Calculated properties

r2SCAN gives Ca2Ti7O16 (R-3) an electron mass m* in the basal (ab) plane of 11 m_0 and a me*[001] of 3.8 m_0.
r2SCAN predicts that TiVMn (Imma) has a partial DOS of Ti 3d states at EF per eV and Ti atom of 0.40, a partial DOS of V 3d states at EF per eV and V atom of 0.42 and a partial DOS of Mn 3d states at EF per eV and Mn atom of 0.22.
r2SCAN gives the V-W-Cr-Mn compound VWCrMn (F-43m) an unscreened free-carrier plasma energy ħω_p of 4.87 eV, a lowest plasmon energy of 11.23 eV, a solar absorptance of an opaque sample of 41 %, a VLT (10 nm film) of 11 % and an average interband ε₂ between 800 and 2500 nm of 29.
r2SCAN+rVV10 gives the magnesium tin antimonide MgSnSb (Cm) a CIE 1976 lightness of 69, a CIE a* of 2, a CIELAB yellow-blue coordinate b* of -8 and a C* (CIELAB color) of 8.